Calculated properties

crystal; symmetry; case; theory; remark; result; observed
orthorhombic La5Ge3N; #62; -; r2SCAN+rVV10; -; net magnetic moment 0.00 μB per atom; -
ZrPd2; I4/mmm; (103) surface; DFT (r2SCAN); -; work function 4.05 eV; -
orthorhombic TiGd2O5; -; N(i) defect; DFT (r2SCAN); with one O atom pushed out of its site; "binding energy of one added N atom -3.52 eV; volume that one added N atom takes up 6.1 Å³"; -
tetragonal In2GeS; #122; (102) slab; DFT (r2SCAN); -; adsorption energy of whole CH4 in r2SCAN -0.12 eV; -
orthorhombic SrNi2Cd intermetallic; #51; (001) slab, NM calculation; DFT (PBEsol); -; surface energy 0.54 J/m²; -
AgAl3As2Te2; P-4m2; -; the study of doping limits (r2SCAN+rVV10, against HSE06's band edges); -; "n-type doping limit below the conduction-band bottom 1.03 eV; p-type doping limit above the valence-band top -0.26 eV; higher doping limit 1.03 eV"; -
monoclinic Sr2Rh3Ga9 intermetallic; #15; -; DFT (r2SCAN); -; formation energy -0.61 eV per atom; -
hexagonal aluminum zirconium nitride AlZr3N2; #194; -; DFT (r2SCAN); -; net magnetic moment 0.00 μB per atom; -
monoclinic Be2PH; #6; -; hybrid DFT (HSE06); -; formation energy -0.23 eV per atom; -
rhombohedral TaBSe; #166; -; r2SCAN+D4; -; formation energy -0.89 eV per atom; -
pyroxene-type GaBiO3; -; -; DFT (r2SCAN); -; "density 7.79 g/cm³; energy above competing phases 16 meV/atom; cohesive energy 4.41 eV/atom"; -
hexagonal radium nickel oxide RaNiO3; #194; -; r2SCAN+U; -; net magnetic moment 0.00 μB per atom; -
pyrite-type CdSe2; -; -; QSGW with the vertex; -; "band gap by QSGW with the vertex 1.74 eV; least direct gap by QSGW with the vertex 1.98 eV"; -
Cu3AsS4; P-43m; -; DFT (r2SCAN); -; "shear modulus 31 GPa; Young's modulus 83 GPa"; Cu3AsS4 (phase not stated): shear modulus = 47.5 GPa (298 K, ultrasound), Young's modulus = 132 GPa (298 K)
rhombohedral Sr2PoO; #166; -; DFT (r2SCAN); -; calculated band gap 0.90 eV; -
Ba2LaNbO6; C2/m; -; DFT (r2SCAN); -; formation energy -3.30 eV per atom; -